Calculated properties

1. freestanding rutile-type GeO<sub>2</sub> (P42/mnm) nanosheet with (101) faces and a thickness of 6 cation layers, 2×1 cell, with 2 H2O taken up on each face per 46 Å² cell: r²SCAN+rVV10 (remark: not checked against measurements) diagonal component of the surface stress tensor along the 8.81 Å cell edge (tension positive) 1.25 N/m, tension-positive surface stress at right angles to the cell's 8.81 Å side 1.57 N/m, absolute value of the shear surface stress τ<sub>xy</sub> with x parallel to the 8.81 Å lattice vector 0.01 N/m